Calculated properties

- ZrGa2-type Al2Ti, upper face (011), I along [100], single grain, diffuse surfaces (p = 0), lattice parameters with a less than b: r2SCAN + a Boltzmann size-effect model (remark: not checked against measurements; its bulk resistivity comes from a calculation that missed its lab check) ρ(295 K) of a square wire, w = h = 5 nm 40.8 μΩ cm, ρ(295 K) of a square wire, w = h = 10 nm 26.2 μΩ cm, ρ(295 K) of a square wire, w = h = 20 nm 18.7 μΩ cm
- Pt2CdZn [P4/mmm], (111) top surface, current along [1-10], single crystal with fully diffuse surfaces: r2SCAN + a Boltzmann size-effect model (remark: not checked against measurements; its bulk resistivity comes from a calculation that missed its lab check) ρ(295 K) of a square wire, w = h = 5 nm 29.9 μΩ cm, ρ(295 K) of a square wire, w = h = 10 nm 17.0 μΩ cm, ρ(295 K) of a square wire, w = h = 20 nm 10.4 μΩ cm
- Ni3Si [#221], (110) single crystal, transport along [001], fully diffuse surface scattering (p = 0): r2SCAN + a Boltzmann size-effect model (remark: not checked against measurements; its bulk resistivity comes from a calculation that missed its lab check) ρ(295 K) of a square wire, w = h = 5 nm 73.7 μΩ cm, ρ(295 K) of a square wire, w = h = 10 nm 55.5 μΩ cm, ρ(295 K) of a square wire, w = h = 20 nm 45.7 μΩ cm
- YCu2Si2 [#139], single-crystalline, (001) top surface, in-plane current with I ⟂ [100], specularity parameter p = 0 at all surfaces: r2SCAN + a Boltzmann size-effect model (remark: not checked against measurements; its bulk resistivity comes from a calculation that missed its lab check) ρ(295 K) of a square wire, w = h = 5 nm 48.9 μΩ cm, ρ(295 K) of a square wire, w = h = 10 nm 29.1 μΩ cm, ρ(295 K) of a square wire, w = h = 20 nm 19.1 μΩ cm